Calculated properties

amorphous ternary oxide containing indium and zinc in a mole ratio of 1 to 3, O atom (bonded to 2 In and 2 Zn at 1.95 to 2.31 Å), undefected host, quenched structure no. 7 / r2SCAN (remark: such values missed their lab check; a learned potential made the glass) / ¹⁷O quadrupole coupling constant (C_Q) 1.75 MHz / EFG tensor asymmetry 0.45
amorphous indium gallium zinc oxide with an atomic ratio of In:Ga:Zn = 2:1:1, O atom (bonded to 1 In, 1 Ga and 2 Zn; 2.83 Å from the defect) at an O vacancy holding one H (charge +1; as H on metal; the missing O was bonded to 3 In and 1 Zn; nearest metals In at 2.0 Å, Zn at 2.0 Å, In at 2.3 Å, In at 2.4 Å and Ga at 3.2 Å) / HSE06 on r²SCAN geometries (remark: such values missed their lab check; a learned potential made the glass) / ¹⁷O quadrupole coupling constant (C_Q) 4.17 MHz
amorphous indium gallium zinc oxide with an atomic ratio of In:Ga:Zn = 1:2:1, O atom (of a hydroxyl; neighbours Ga at 2.09 Å (which has 5 O), In at 2.13 Å (6 O), In at 2.48 Å (5 O); H at 0.964 Å; 0.96 Å from the defect) at interstitial H (charge -1; as a hydroxyl; nearest metals Ga at 2.3 Å, Ga at 2.4 Å, In at 2.5 Å, Ga at 2.6 Å and In at 2.9 Å) / r2SCAN (remark: such values missed their lab check; a learned potential made the glass; metals trap two of the electrons, and in HSE06 such forms are almost never as stable as charge +1; includes a lasting rearrangement of the glass) / ¹⁷O quadrupole coupling constant (C_Q) -5.62 MHz / EFG tensor asymmetry 0.76
amorphous ternary oxide containing gallium and zinc in a mole ratio of 1 to 2, O atom (bonded to 1 Ga and 3 Zn; 3.25 Å from the defect) at an O vacancy (charge +2; the missing O was bonded to 1 Ga and 3 Zn; nearest metals Ga at 1.8 Å, Zn at 2.2 Å, Zn at 2.3 Å, Zn at 2.3 Å and Zn at 3.1 Å) / LAK on r²SCAN geometries (remark: such values missed their lab check; a learned potential made the glass) / ¹⁷O quadrupole coupling constant (C_Q) 3.00 MHz